[r²SCAN+rVV10] Ca2BiBr (R-3m): bulk modulus = 28 GPa
[r²SCAN+rVV10] Sr2SbBr (R-3m): energy of formation = -1.70 eV per atom
[r²SCAN+rVV10] Ca2PI (R-3m): density = 3.38 g/cm³, energy above competing phases = -67 meV/atom, cohesive energy = 4.00 eV/atom
[HSE06] Rb2ZrBr6 (Fm-3m): calculated band gap = 3.77 eV
[PBEsol, harmonic] K2TiBr6 (Fm-3m): lowest optical phonon at Γ (negative if imaginary) by PBEsol = -25 cm⁻¹, highest phonon at Γ without the LO shift by PBEsol = 249 cm⁻¹, lowest phonon among the waves that double the cell (negative if imaginary) by PBEsol = -24 cm⁻¹, most imaginary phonon (negative, or 0 if there is none) by PBEsol = -25 cm⁻¹, top of the phonon spectrum by PBEsol = 303 cm⁻¹
[r²SCAN+rVV10] Cs2ZrCl6 (Fm-3m): bulk modulus = 16 GPa
[HSE06] chalcopyrite silver gallium diselenide: calculated band gap = 1.40 eV [experiment: band gap = 1.8 eV (chalcopyrite, 298 K)]
[r²SCAN+rVV10] vacancy-ordered double perovskite K2TiCl6 (Fm-3m): shear modulus = 11 GPa, Young's modulus = 27 GPa
[r²SCAN+rVV10] AgIn2Se3I (Cm): net moment = 0.00 μB per atom
[r²SCAN+rVV10] Ca2SbCl (R-3m): energy of formation = -1.74 eV per atom
[r²SCAN+rVV10] Sr2SbI (R-3m): volume = 39.3 Å³ per atom
[an independent-particle absorption spectrum (r²SCAN+rVV10, shifted to HSE06's gap)] Ca2BiCl (R-3m), gap: HSE06, wavelength: 589, thickness: 500: calculated height of the onset of absorption above the band gap = 0.13 eV, spread of the onset of absorption between polarisations = 0.75 eV, absorption coefficient at 589 nm = 13.74 per μm, limiting solar efficiency of a film 500 nm thick = 24.8 %, refractive index at 589 nm = 3.07, birefringence at 589 nm = 0.296